DFT results

r²SCAN predicts that orthorhombic MgIn4Sn3 (Immm, no. 71) has a 5p orbital population per Sn atom (occupied states) of 2.4 and an occupied Sn 5p band centre relative to E_F of -2.89 eV.

r²SCAN predicts that cubic La2Rh6P (Fm-3m, no. 225) has a magnetisation μ_0M of 0.060 T and an electron spin polarisation at ε_F of 0.0 %.

r²SCAN gives Au2ZnSb (R-3m) an average volume of gold atoms by Bader partitioning of 22.7 Å^3, an average volume of zinc atoms by Bader partitioning of 12.7 Å^3 and an average volume of antimony atoms by Bader partitioning of 22.5 Å^3.

r²SCAN predicts that monoclinic ZrTi2Ni3PdAs4 (Pm, no. 6) has a 4d orbital population per Pd atom (occupied states) of 9.2, an occupied Pd 4d band centre relative to E_F of -3.94 eV, a 4s orbital population per As atom (occupied states) of 1.6, an occupied As 4s band centre relative to E_F of -12.26 eV, a 4p orbital population per As atom (occupied states) of 3.8 and an occupied As 4p band centre relative to E_F of -4.40 eV.